Computed values

1. trigonal YSbSiO6 (P312): r2SCAN static dielectric constant ε0 12.2
2. cubic Ac2CdSe4 (Fd-3m): r2SCAN+rVV10 static dielectric constant ε0 14.2
3. orthorhombic NbO2I (Pnma): r2SCAN+D4 static dielectric constant ε0 13.5
4. rhombohedral SrZrN2 (R-3m): r2SCAN+rVV10 static dielectric constant ε0 136.1
5. tetragonal KNaGa2Se4 (I422): r2SCAN+rVV10 static dielectric constant ε0 13.8
6. ReO2N (Cmcm): r2SCAN+rVV10 static dielectric constant ε0 12.2
7. cubic BiScKr2F6 (Fm-3m): r2SCAN static dielectric constant ε0 16.7
8. orthorhombic Ba2TiS4 (Pnma): r2SCAN+rVV10 static dielectric constant ε0 15.1
9. monoclinic phosphoryl nitride (PON) (Cc): HSE06 static dielectric constant ε0 5.8
10. Th2Si(P2O7)3 (P21/m): r2SCAN static dielectric constant ε0 6.9
11. trigonal potassium aluminium sulfate (KAl(SO4)2) (P-3): r2SCAN static dielectric constant ε0 6.1
12. monoclinic Cs2KSc3Hf2S10 (Cm): r2SCAN+rVV10 static dielectric constant ε0 14.4
13. tetragonal barium calcium tungsten oxide (Ba2CaWO6) (I4/m): r2SCAN static dielectric constant ε0 25.9
14. NaZr2N3 (Immm): PBEsol static dielectric constant ε0 81.7
15. NaLi(NO3)2 (P21/c): r2SCAN static dielectric constant ε0 6.6
16. β-dimagnesium diphosphate (C2/m): r2SCAN+rVV10 static dielectric constant ε0 8.1; vs lab value: Mg2P2O7 (α, P21/c): static permittivity 6.1 (ceramic, at microwave frequency)